| formula | method | remark | result |
|---|---|---|---|
| I4/mcm Hf2Si(101) on Fm-3m Ir2P(110) | r2SCAN+rVV10 | - | work of separation 4.46 J/m²; shortest distance across 2.32 Å; contact potential -1.50 eV |
| titanium monosilicide (110) on top of Ta5Ge3 (110) | r2SCAN+rVV10 | - | work of separation 4.25 J/m²; shortest distance across 2.52 Å; contact potential -0.00619 eV |
| silver metasilicate (001) on top of iron diselenide (010) | r2SCAN+rVV10 | - | work of separation 1.35 J/m²; shortest distance across 1.97 Å; interface dipole 0.00948 eV |
| gallium nitride with an amorphous Hf0.8Ga0.2O1.9 overlayer | r2SCAN meta-GGA | a learned potential made the glass | insulator density 8.43 g/cm³; insulator's optical permittivity 4.05 |
| Zr2Se (010) on top of zirconium disulfide (0001) | r2SCAN+rVV10 | this method failed a lab check: work of separation | work of separation 1.92 J/m² |
| titanium trialuminide (112) on top of bismuth oxyselenide (112) | r2SCAN+rVV10 | this method failed a lab check: work of separation | work of separation 1.16 J/m² |
| P63/mmc Tm(0001) on P42/mnm ZnF2(100) | r2SCAN+rVV10 | - | shortest distance across 2.14 Å; interface dipole -1.43 eV |
| amorphous alumina with a Cd3Ti overlayer | r2SCAN meta-GGA | a learned potential made the glass; this method failed a lab check: effective work function on HfO₂ | effective work function 3.74 eV |
| cubic zirconia (111) on top of tin selenide (100) (Pnma) | r2SCAN+rVV10 | - | work of separation 0.412 J/m²; shortest distance across 2.91 Å; interface dipole 0.149 eV |
| rhombohedral lanthanum aluminate (0001) on top of tungsten disulfide (0001) | r2SCAN+rVV10 | - | work of separation 0.365 J/m²; shortest distance across 2.93 Å; interface dipole -0.110 eV |
| NaTmS2 (0001)/calcium fluoride (111) junction | r2SCAN+rVV10 with HSE06 band edges | 4f levels left out | valence offset (film less substrate) 5.29 eV; conduction offset (film less substrate) -1.03 eV |
| LaOS (201) covered by ruthenium aluminide (100) | r2SCAN+rVV10 with HSE06 band edges | this method failed a lab check: a barrier's change between two metals on one substrate | electron barrier 0.901 eV; hole barrier 1.61 eV |